| compound | functional | valence band offset ΔEv (positive if lower in K2Se) [eV] | conduction band offset ΔEc (positive if lower in K2Se) [eV] |
|---|---|---|---|
| GaSb (110)/K2Se (110) stack | r²SCAN+rVV10 with HSE06 band edges | 2.08 | -0.262 |